crystal & symmetry & case & functional & result \\
\hline
SnGe$_3$Se$_3$Te & #6 & [010]–[100] shear strain: +2.25% & GLLB-SC & directional harmonic mean hole mass ⟨1/m$_h$*⟩⁻¹ 0.441 m_e \\
MgCd3Zn2S6 & P3m1 & -1% biaxial strain in the (11-20) plane & r2SCAN meta-GGA & directional harmonic mean hole mass ⟨1/m$_h$*⟩⁻¹ 0.591 m_e; strain energy 1.560 meV atom⁻¹; avg. in-plane stress (+ = tension) -0.963 GPa \\